Simulation summary

## Zr5SiSb3 in P63/mcm
DFT (PBE) results
density of electronic states g(E) within roughly 0.4 eV on either side of the Fermi level: 0.447 states/eV per atom

## CoIn8La2 in P4/mmm
SCAN results
density of electronic states g(E) within roughly 0.4 eV on either side of the Fermi level: 0.441 states/eV per atom

## C15 Laves phase TaV2
rVV10 results
density of electronic states g(E) within roughly 0.4 eV on either side of the Fermi level: 1.377 states/eV per atom

## FeCoB in Fmmm, C substituting for B, 25% C
AM05 results
density of electronic states g(E) within roughly 0.4 eV on either side of the Fermi level: 0.866 states/eV per atom
near-E_F spin polarization: -39.58 %
net magnetic moment of the simulation cell (spin only): 12.4 μB
maximum spin magnetic moment on a single atom: 2.014 μB

## CHf3N2 in P-3m1, biaxially strained by +0.8% in the (0001) plane ({111} in cubic notation)
DFT (PBE) results
density of electronic states g(E) within roughly 0.4 eV on either side of the Fermi level: 0.269 states/eV per atom

## fcc Al, substitutional lead impurity, dopant: Pb, 6.25%
r2SCAN meta-GGA results
density of electronic states g(E) within roughly 0.4 eV on either side of the Fermi level: 0.380 states/eV per atom

## VCo3N in P4/mmm
DFT-LDA results
density of electronic states g(E) within roughly 0.4 eV on either side of the Fermi level: 1.199 states/eV per atom
near-E_F spin polarization: -26.94 %
maximum spin magnetic moment on a single atom: 1.257 μB

## ordered VS1.5Se0.5 in P3m1, tellurium incorporated on the sulfur sublattice (site 3 of 3), substitution level 1/12
AM05 results
density of electronic states g(E) within roughly 0.4 eV on either side of the Fermi level: 0.636 states/eV per atom
near-E_F spin polarization: -8.85 %
net magnetic moment of the simulation cell (spin only): 5.267 μB
maximum spin magnetic moment on a single atom: 0.561 μB

## Be4NiSi in F-43m
MS2 results
remark: doubtful
density of electronic states g(E) within roughly 0.4 eV on either side of the Fermi level: 0.244 states/eV per atom

## CuTe, Cl substituting for Te in a sheet, 12.5% Cl
DFT (PBEsol) results
density of electronic states g(E) within roughly 0.4 eV on either side of the Fermi level: 0.291 states/eV per atom

## BiLa2 in I4/mmm, hafnium incorporated on the lanthanum sublattice (5-fold site), substitution level 1/20
DFT (PBE) results
density of electronic states g(E) within roughly 0.4 eV on either side of the Fermi level: 1.162 states/eV per atom

## AsGa2N in R3m, antimony incorporated on the arsenic sublattice, substitution level 1/7
vdW-DF-C09 results
density of electronic states g(E) within roughly 0.4 eV on either side of the Fermi level: 0.165 states/eV per atom